r²SCAN run on NaYB12 (Fm-3m, no. 225) finished: energy of formation = -0.35 eV/atom
r²SCAN run on SrPdCuIn (R3m, no. 160) finished: energy of formation = -0.46 eV/atom